Computed values

compound & space group & theory & ν of the strongest IR band [cm-1] & IIR of the strongest band [km/mol] & total infrared absorption intensity [km/mol] & wavenumber of the highest-lying longitudinal polar phonon [cm-1] \\
\hline
BaRuO4F & P-1 & r2SCAN and HSE06 & 835 & 598 & 2388 & 950 \\
NaZnSiO3(OH) & P212121 & r2SCAN meta-GGA & 2821 & 2780 & 6825 & 2924 \\
CaBiO3 & R3 & r2SCAN meta-GGA & 316 & 1231 & 4810 & 566 \\
ZrTiMoO6 & Pc & r2SCAN+U and HSE06 & 243 & 2406 & 16280 & 787 \\
SbAsO4 & P21/m & r2SCAN+rVV10 and r2SCAN & 795 & 1478 & 5121 & 944 \\
Ag2GaBO4 & I-4 & r2SCAN meta-GGA & 844 & 2871 & 5980 & 954 \\
C24H20BRb & I-42m & r2SCAN+rVV10 and r2SCAN & 758 & 290 & 1821 & 3168 \\
MnBO3 & C2/c & r2SCAN+U and HSE06 & 1197 & 1900 & 5068 & 1378 \\
Cd3O2S & Cc & r2SCAN meta-GGA & 349 & 563 & 3103 & 457 \\
SrCu2F8 & C2/m & r2SCAN+rVV10 and r2SCAN & 670 & 673 & 1895 & 727 \\
ZnMnIn4S8 & Cm & r2SCAN+rVV10 and PBEsol+U & 217 & 577 & 4283 & 392 \\
La5Mo4O16 & P1 & r2SCAN+U and PBEsol+U & 574 & 1667 & 28318 & 755 \\